Calculated properties

MACE-MPA-0 (machine-learned potential) predicts that Zn₃PbBa₂O₆ (space group C2) has a formation energy per atom of -1.9 eV/atom.

DFT (PBE) predicts that an ordered Ga₀.₅Al₀.₅P(100) slab (space group P4̄m2) (17.5 Å thin film) has an ionization energy of 5.5 eV.